DFT-r2SCAN predicts that BaCa3Mg in Pm-3m has a minimum Ca–Mg interatomic distance of 3.60 Å, a shortest Ca–Ca bond length of 3.81 Å and a minimum Ba–Ca interatomic distance of 3.88 Å.
DFT-r2SCAN gives VPd12Bi3 in P4/mmm, tetragonal a shortest Pd–Pd bond length of 2.74 Å, a minimum V–Pd interatomic distance of 2.74 Å and a minimum Pd–Bi interatomic distance of 2.86 Å.
DFT-r2SCAN gives SrAu5Si2 in Immm, orthorhombic a minimum Au–Si interatomic distance of 2.40 Å and a minimum Sr–Si interatomic distance of 3.39 Å.
DFT-r2SCAN predicts that Rb2Na3H5 in C2/m has a minimum Na–H interatomic distance of 2.28 Å and a minimum Rb–H interatomic distance of 2.89 Å.